DFT results

PET-MAD-S 1.6 (machine-learned potential) gives V$_6$CN$_2$ in P312, no. 149 (remark: without LO-TO splitting) an ω$_{max}$(Γ) of 691 1/cm.
LDA+U gives Na$_2$TiWO$_6$ in R3, no. 146 (remark: doubtful) an orientationally averaged effective hole mass (harmonic average) of 2.555 m0.
vdW-DF-C09 predicts that Nb2S3Se in P-3m1 (P-3m1 order with 5% unlike pairs) (remark: doubtful: it includes the strain energy of another functional's geometry) has an enthalpy of formation of -1.24 eV atom⁻¹.
rev-vdW-DF2 gives Al$_2$B$_2$N$_3$P in Pmm2, no. 25 (at 2 GPa) a lattice parameter along the a axis of 2.997 Å, a cell length b of 5.946 Å, a unit cell dimension c of 5.343 Å, a volumetric mass density of 2.591 g cm⁻³ and an average nearest-neighbor distance of 1.603 Å.
PBE+D3(BJ) predicts that Nb$_3$MoS$_7$Se in P3m1, no. 156 ((0001) plane strained biaxially by +1%) (remark: doubtful) has an electronic DOS in a window of about ±0.4 eV centered on the Fermi energy of 0.540 states/eV per atom.
DFT-PBEsol gives HfZrTi2Si4 in Pm (+2.25% biaxial strain in the (010) plane) a longest center-to-vertex distance in the Hf coordination polyhedron of 2.909 Å and an out-of-plane strain normal to (010) of -1.698 %.
DFT-PBE gives Hf$_4$Ti$_4$Si$_5$ in Cmmm, no. 65 ((001) plane strained biaxially by +1.5%) a longest center-to-vertex distance in the Hf coordination polyhedron of 3.188 Å and an out-of-plane strain normal to (001) of -1.452 %.
GW (G0W0 from PBE) gives Mo2SeTe3 in P3m1 a computed band gap E$_g$ of 0.81 eV.
MACE-MPA-0+D3(BJ) (machine-learned potential) gives ScTaO$_4$ in Cmmm, no. 65 a mean atomic volume of 12.0 A^3/atom.
PBE+D3(BJ) predicts that MoReS$_4$ in P$\bar{6}$m2, no. 187 (at 1 GPa) has a relative volume change of -1.754 %.
DFT-PBE gives wurtzite AlSb a C$_{33}$ of 104.5 GPa and a C$_{44}$ of 23.02 GPa.
MACE-MPA-0 (machine-learned potential) predicts that Hg$_6$S$_4$SeTe in P3m1, no. 156 has a bulk modulus B of 42 GPa.